Zr3PdPt2ZnAl2 [Amm2] by DFT-r2SCAN => platinum electric field gradient (V$_{zz}$) 39.5 ×10²¹ V/m², Pt-site field-gradient asymmetry parameter 0.07
Na$_{4}$HgPt$_{3}$O$_{8}$ [No. 12] by DFT-r2SCAN => mercury electric field gradient (V$_{zz}$) 57.5 ×10²¹ V/m², Hg-site field-gradient asymmetry parameter 0.17, magnitude of e²qQ/h at the Hg site 538 MHz, highest NQR transition frequency for Hg 270 MHz
Sr2Pd3AuSb4 [P-4m2] by DFT-r2SCAN => gold electric field gradient (V$_{zz}$) -3.45 ×10²¹ V/m², Au-site field-gradient asymmetry parameter 0.00
YCuAu4Zn2 [R-3m] by DFT-r2SCAN => yttrium electric field gradient (V$_{zz}$) -0.17 ×10²¹ V/m²
CaYSi$_{2}$ [No. 63] by DFT-r2SCAN => calcium electric field gradient (V$_{zz}$) -0.86 ×10²¹ V/m², Ca-site field-gradient asymmetry parameter 0.60, magnitude of e²qQ/h at the Ca site 0.850 MHz, highest NQR transition frequency for Ca 0.175 MHz, yttrium electric field gradient (V$_{zz}$) 4.96 ×10²¹ V/m², Y-site field-gradient asymmetry parameter 0.99
Ca$_{2}$Mg$_{3}$Au$_{2}$ [No. 12] by DFT-r2SCAN => gold electric field gradient (V$_{zz}$) 9.69 ×10²¹ V/m², Au-site field-gradient asymmetry parameter 0.55
PdPt$_{7}$Si$_{2}$ [No. 139] by DFT-r2SCAN => silicon electric field gradient (V$_{zz}$) 0.32 ×10²¹ V/m²
SrIr$_{2}$Zn$_{9}$ [No. 141] by DFT-r2SCAN => iridium electric field gradient (V$_{zz}$) 15.0 ×10²¹ V/m², Ir-site field-gradient asymmetry parameter 0.65
La8Co3Ir [Cm] by DFT-r2SCAN => iridium electric field gradient (V$_{zz}$) 9.21 ×10²¹ V/m², Ir-site field-gradient asymmetry parameter 0.18, magnitude of e²qQ/h at the Ir site 182 MHz, highest NQR transition frequency for Ir 91.4 MHz
Ag8AuTe6 [R-3] by r2SCAN+rVV10 => gold electric field gradient (V$_{zz}$) 3.17 ×10²¹ V/m², Au-site field-gradient asymmetry parameter 0.00, magnitude of e²qQ/h at the Au site 41.9 MHz, highest NQR transition frequency for Au 21.0 MHz
BaCuIrO6 [C2] by DFT-r2SCAN => iridium electric field gradient (V$_{zz}$) 28.3 ×10²¹ V/m², Ir-site field-gradient asymmetry parameter 0.37, magnitude of e²qQ/h at the Ir site 558 MHz, highest NQR transition frequency for Ir 285 MHz
Sc$_{4}$PtAl$_{3}$ [No. 123] by DFT-r2SCAN => platinum electric field gradient (V$_{zz}$) -13.4 ×10²¹ V/m², Pt-site field-gradient asymmetry parameter 0.00
RhIrPt$_{2}$ [No. 99] by DFT-r2SCAN => iridium electric field gradient (V$_{zz}$) -0.97 ×10²¹ V/m², Ir-site field-gradient asymmetry parameter 0.00, magnitude of e²qQ/h at the Ir site 19.1 MHz, highest NQR transition frequency for Ir 9.54 MHz
Sr$_{3}$AuIn$_{3}$Ge$_{2}$ [No. 189] by DFT-r2SCAN => gold electric field gradient (V$_{zz}$) -2.16 ×10²¹ V/m², Au-site field-gradient asymmetry parameter 0.00
Ru$_{3}$AuAl$_{4}$ [No. 47] by DFT-r2SCAN => gold electric field gradient (V$_{zz}$) 34.3 ×10²¹ V/m², Au-site field-gradient asymmetry parameter 0.24, magnitude of e²qQ/h at the Au site 454 MHz, highest NQR transition frequency for Au 229 MHz
SrNiIrO$_{6}$ [No. 149] by r2SCAN+U => iridium electric field gradient (V$_{zz}$) 10.2 ×10²¹ V/m², Ir-site field-gradient asymmetry parameter 0.06, magnitude of e²qQ/h at the Ir site 202 MHz, highest NQR transition frequency for Ir 101 MHz
Hg2In2ThI6 [C2/m] by r2SCAN+rVV10 => mercury electric field gradient (V$_{zz}$) -3.13 ×10²¹ V/m², Hg-site field-gradient asymmetry parameter 0.87, magnitude of e²qQ/h at the Hg site 29.3 MHz, highest NQR transition frequency for Hg 16.4 MHz
Ca2NiPtSn4 [Amm2] by DFT-r2SCAN => platinum electric field gradient (V$_{zz}$) -8.42 ×10²¹ V/m², Pt-site field-gradient asymmetry parameter 0.56
Cs$_{2}$PdAuBr$_{6}$ [No. 139] by r2SCAN+rVV10 => gold electric field gradient (V$_{zz}$) 3.35 ×10²¹ V/m², Au-site field-gradient asymmetry parameter 0.00
Ag$_{3}$HgVO$_{4}$ [No. 1] by r2SCAN+U => mercury electric field gradient (V$_{zz}$) -18.4 ×10²¹ V/m², Hg-site field-gradient asymmetry parameter 0.21, magnitude of e²qQ/h at the Hg site 172 MHz, highest NQR transition frequency for Hg 86.6 MHz
Y$_{3}$HfIr$_{4}$ [No. 123] by DFT-r2SCAN => hafnium electric field gradient (V$_{zz}$) 1.46 ×10²¹ V/m², Hf-site field-gradient asymmetry parameter 0.00, magnitude of e²qQ/h at the Hf site 119 MHz, highest NQR transition frequency for Hf 25.6 MHz
Cr$_{2}$IrC [No. 194] by DFT-r2SCAN => iridium electric field gradient (V$_{zz}$) -9.27 ×10²¹ V/m², Ir-site field-gradient asymmetry parameter 0.06
HfPt$_{4}$Zn$_{2}$In [No. 123] by DFT-r2SCAN => hafnium electric field gradient (V$_{zz}$) 2.00 ×10²¹ V/m², magnitude of e²qQ/h at the Hf site 163 MHz, highest NQR transition frequency for Hf 34.9 MHz, platinum electric field gradient (V$_{zz}$) -15.1 ×10²¹ V/m², Pt-site field-gradient asymmetry parameter 0.61
LaIr$_{6}$Ge$_{6}$ [No. 191] by DFT-r2SCAN => iridium electric field gradient (V$_{zz}$) 6.56 ×10²¹ V/m², Ir-site field-gradient asymmetry parameter 0.08
PbMnIrO6 [P-31c] by r2SCAN+U => iridium electric field gradient (V$_{zz}$) 11.5 ×10²¹ V/m², Ir-site field-gradient asymmetry parameter 0.00, magnitude of e²qQ/h at the Ir site 226 MHz, highest NQR transition frequency for Ir 113 MHz
CsAu(N$_{3}$)$_{4}$ [No. 15] by DFT-r2SCAN => gold electric field gradient (V$_{zz}$) 16.6 ×10²¹ V/m², Au-site field-gradient asymmetry parameter 0.12
Sr$_{2}$NiIrO$_{6}$ [No. 14] by r2SCAN+U => iridium electric field gradient (V$_{zz}$) -1.31 ×10²¹ V/m², Ir-site field-gradient asymmetry parameter 0.32, magnitude of e²qQ/h at the Ir site 25.9 MHz, highest NQR transition frequency for Ir 13.1 MHz
Sr$_{4}$Au$_{2}$Bi$_{5}$ [No. 10] by r2SCAN+rVV10 => gold electric field gradient (V$_{zz}$) 39.3 ×10²¹ V/m², Au-site field-gradient asymmetry parameter 0.54, magnitude of e²qQ/h at the Au site 519 MHz, highest NQR transition frequency for Au 272 MHz
Sc$_{2}$HfNiIr$_{2}$Al$_{3}$ [No. 38] by DFT-r2SCAN => iridium electric field gradient (V$_{zz}$) 31.8 ×10²¹ V/m², Ir-site field-gradient asymmetry parameter 0.14, magnitude of e²qQ/h at the Ir site 627 MHz, highest NQR transition frequency for Ir 315 MHz
Au$_{2}$SbF$_{8}$ [No. 12] by r2SCAN+rVV10 => gold electric field gradient (V$_{zz}$) -17.7 ×10²¹ V/m², Au-site field-gradient asymmetry parameter 0.79, magnitude of e²qQ/h at the Au site 235 MHz, highest NQR transition frequency for Au 129 MHz
Sc2OsGa [P4/mmm] by DFT-r2SCAN => osmium electric field gradient (V$_{zz}$) 18.3 ×10²¹ V/m², Os-site field-gradient asymmetry parameter 0.00
YbHgPb [No. 194] by DFT-r2SCAN => mercury electric field gradient (V$_{zz}$) 12.7 ×10²¹ V/m², Hg-site field-gradient asymmetry parameter 0.00, magnitude of e²qQ/h at the Hg site 119 MHz, highest NQR transition frequency for Hg 59.3 MHz